## Mo3Al8 (C2/m), complex of a nitrogen interstitial and an aluminum vacancy, V_Al on Wyckoff 4i with nearest neighbor Al at 2.68 Å, β = 101°
RPBE results
remark: not checked against measurements
formation energy relative to the most stable N site in the extreme Al-rich limit, where a native defect has zero formation energy: 2.06 eV
formation energy relative to the most stable N site in the extreme Mo-rich limit, where a native defect has zero formation energy: 0.93 eV
defect formation energy relative to the lowest-energy N site, with chemical potentials halfway between their extremes: 1.38 eV

## LaAl2 (Fd-3m), complex of a nitrogen interstitial and a lanthanum vacancy
RPBE results
remark: not checked against measurements
formation energy relative to the most stable N site in the extreme Al-rich limit, where a native defect has zero formation energy: 0.17 eV
formation energy relative to the most stable N site in the extreme La-rich limit, where a native defect has zero formation energy: 2.46 eV
defect formation energy relative to the lowest-energy N site, with chemical potentials halfway between their extremes: 1.32 eV

## NiAl3 (Pnma), complex of a nitrogen interstitial and an aluminum vacancy, vacancy at the Al 4c Wyckoff position
PBEsol results
remark: not checked against measurements; a lower pair with a displaced host atom isn't counted; a host atom left its site as it relaxed
formation energy relative to the most stable N site in the extreme Al-rich limit, where a native defect has zero formation energy: 2.61 eV
formation energy relative to the most stable N site in the extreme Ni-rich limit, where a native defect has zero formation energy: 1.26 eV
defect formation energy relative to the lowest-energy N site, with chemical potentials halfway between their extremes: 1.57 eV